Computed values

PBEsol gives a tetragonal Ni2HfSi2(100) slab in I4/mmm (3.7-Å-thick slab) a surface energy of 2.32 J/m2.
PBE predicts that a hexagonal ordered Ta0.5Nb0.5C(11-20) slab in P-6m2 (3.7-Å-thick slab) has a surface energy of 2.12 J/m2.
PBEsol+D3(BJ) predicts that a wurtzite cadmium(II) selenide(10-10) slab in P6_3mc (7.4-Å-thick slab) (remark: doubtful: it includes the strain energy of another functional's geometry) has a surface energy of 0.50 J/m2.
PBEsol predicts that a rhombohedral Ti2NO(11-20) slab in R-3m (9.0-Å-thick slab) has a surface energy of 2.57 J/m2.
PBE predicts that a monoclinic NiRuGe2(001) slab in P2_1 (14.2-Å-thick slab) (remark: doubtful: it includes the strain energy of another functional's geometry) has a surface energy of 1.73 J/m2.
PET-OMat-S (machine-learned potential) gives a rhombohedral ordered In0.4Ga0.4Al0.2As(11-20) slab in R3m (8.2-Å-thick slab) a surface energy of 0.49 J/m2.
SevenNet-l3i5 (machine-learned potential) gives a trigonal ordered HgS0.5Se0.5(11-20) slab in P3m1 (8.5-Å-thick slab) a surface energy of 0.08 J/m2.
optB86b-vdW predicts that an orthorhombic Nb2GeS(010) slab in Imm2 (5.2-Å-thick slab) (remark: doubtful: it includes the strain energy of another functional's geometry) has a surface energy of 2.28 J/m2.
EAM (force field) predicts that a monoclinic ordered W0.25Mo0.75(100) slab in C2/m (4.4-Å-thick slab) has a surface energy of 2.29 J/m2.
vdW-DF predicts that a tetragonal Cu2SrSb2(100) slab in P4/nmm (6.9-Å-thick slab) has a surface energy of 0.65 J/m2.
PBEsol gives the (0001) surface of Mn3Pt in P63/mmc (7.9 Å film) (remark: doubtful) a surface energy of 2.90 J/m2.
MACE-MPA-0 (machine-learned potential) predicts that the (010) surface of Ta3Mo2 in Fmmm (6.9 Å film) has a surface energy of 2.54 J/m2.
PW91 gives the (0001) surface of beta-MoSi2 in P6222 (6.6 Å film) (remark: doubtful: it includes the strain energy of another functional's geometry) a surface energy of 1.99 J/m2.
PBEsol predicts that the (110) surface of WMo in Cmme (9.0 Å film) has a surface energy of 3.53 J/m2.
PBE+D3(BJ) gives a trigonal Al2In(10-10) slab in P-3m1 (15.9-Å-thick slab) (remark: doubtful: it includes the strain energy of another functional's geometry) a surface energy of 0.52 J/m2.
PET-OMAD-S (machine-learned potential) predicts that a cubic SnMg3(111) slab in Pm-3m (7.7-Å-thick slab) has a surface energy of 0.57 J/m2.
PBE gives a trigonal Zr2CN(10-10) slab in P-3m1 (5.6-Å-thick slab) a surface energy of 2.26 J/m2.
r2SCAN predicts that a face-centered cubic metallic lithium(001) slab (8.6-Å-thick slab) (remark: doubtful: it includes the strain energy of another functional's geometry) has a surface energy of 0.49 J/m2.
PBEsol predicts that an orthorhombic FeTeS(010) slab in Pmn2_1 (4.9-Å-thick slab) (remark: doubtful: it includes the strain energy of another functional's geometry) has a surface energy of 1.38 J/m2.
r2SCAN predicts that an orthorhombic PtIrGeSi(100) slab in Pmn2_1 (5.4-Å-thick slab) has a surface energy of 1.76 J/m2.
PBEsol gives an orthorhombic Ta3As2P(010) slab in Imm2 (10.2-Å-thick slab) a surface energy of 2.84 J/m2.
optB88-vdW predicts that a (110)-oriented surface of cubic trilithium antimonide (Li3Sb) in Fm-3m (13.9-Å-thick slab) (remark: doubtful: it includes the strain energy of another functional's geometry) has a surface energy of 0.65 J/m2.
PET-OMat-S (machine-learned potential) predicts that the (110) surface of BaWO4 in I41/amd (5.7 Å film) has a surface energy of 0.35 J/m2.
SevenNet-0 (machine-learned potential) predicts that the (101) surface of Ni2B in I4/mcm (6.4 Å film) has a surface energy of 1.94 J/m2.